Simulation summary

r2SCAN meta-GGA run on Ba2TmReO6 (Fm-3m, #225) (remark: 4f levels left out) finished: states at Fermi level with spin-orbit coupling = 0.24 per eV per atom
r2SCAN meta-GGA run on Hf3SnN2 (P63/mmc) finished: states at Fermi level with spin-orbit coupling = 0.25 per eV per atom
r2SCAN meta-GGA run on FeRuSb4 (P2/m, #10) finished: states at Fermi level with spin-orbit coupling = 0.24 per eV per atom
r2SCAN meta-GGA run on Sc5HfAl6 (Immm, #71) finished: states at Fermi level with spin-orbit coupling = 0.45 per eV per atom, cohesive energy with spin-orbit coupling = 4.40 eV/atom
r2SCAN meta-GGA run on Ag5Au2 (C2/c, #15) finished: states at Fermi level with spin-orbit coupling = 0.27 per eV per atom
r²SCAN+rVV10 run on La4Y3MgTe8 (R-3m, #166) finished: states at Fermi level with spin-orbit coupling = 0.63 per eV per atom
r2SCAN meta-GGA run on NbNi5Pt6 (Cmmm, #65) finished: states at Fermi level with spin-orbit coupling = 0.85 per eV per atom, cohesive energy with spin-orbit coupling = 5.30 eV/atom
r2SCAN meta-GGA run on Ti2PdPtIn2 (P-6m2, #187) finished: states at Fermi level with spin-orbit coupling = 0.50 per eV per atom